Compound  Space group  System  Theory  Remark  Highest Γ-point phonon frequency [cm⁻¹]
Al2GaAs3  I-4m2  +3% biaxial strain in the (110) plane, other dimensions held  DFT (LDA)  without LO-TO splitting  368
MoN  P63mc  -  DFT-PBE  without LO-TO splitting  707